First-principles data

[r²SCAN ΔSCF on r²SCAN+rVV10 geometries] α-cristobalite SiO2(101) with 4.9 single silanols per nm², C atom (in C12H29HfO4; bonded to H, O and 2 C; C-O 1.46 Å, C-C 1.51 to 1.52 Å) of reacted Hf(OiPr)4 (turned into C12H29HfO4 (with H from the slab, on O)), coverage 0.61 per nm² (remark: its lab check passed, but had no case like this; other products may be lower): C 1s core-electron binding energy (CEBE) from the adsorbate-free substrate's vacuum level on a scale anchored to one measured line = 292.07 eV